First-principles data

Q: What does r2SCAN meta-GGA give for Cd<sub>3</sub>In<sub>2</sub>Se<sub>6</sub> (cadmium indium selenide) (R3)?
A: The net magnetic moment μ is 0.00 μB/atom.

Q: What does r2SCAN meta-GGA give for Pd<sub>4</sub>InAs (palladium indium arsenide) (Pmc2<sub>1</sub>)?
A: The formation energy is -0.45 eV/atom.

Task: estimate the r2SCAN meta-GGA result for interstitial C in Mn-Fe compound MnFe<sub>5</sub> (Amm2).
Answer: binding energy of an extra carbon atom to the host lattice -0.19 eV, volume change on inserting one C atom 3.9 Å3 and change in the cell's net magnetic moment due to a single carbon interstitial -2 Bohr magnetons

Task: estimate the r²SCAN+rVV10 result for a CuSbS(100) slab (Pnma).
Answer: electron work function 4.57 eV

Task: estimate the r2SCAN meta-GGA result for the (10-10) surface of Hf2TiN (P63/mmc).
Answer: surface energy σ 1.90 J/m^2

Task: estimate the r2SCAN meta-GGA result for a BaMnTeO<sub>6</sub>(0001) slab (P312).
Answer: H<sub>2</sub>O adsorption energy at a metal or metalloid cation site -1.09 eV, CO adsorption energy at a metal or metalloid cation site -0.33 eV and E<sub>ads</sub>(CO) − E<sub>ads</sub>(H<sub>2</sub>O) on a metal or metalloid ion 0.76 eV

Q: What does r2SCAN meta-GGA give for Ba6Ca7 (C2/m)?
A: The mean formation energy of a set of vacancies is 0.83 eV.

Task: estimate the r2SCAN meta-GGA result for the (331) surface of Fe2TaGa (Fm-3m).
Answer: surface energy σ 2.40 J/m^2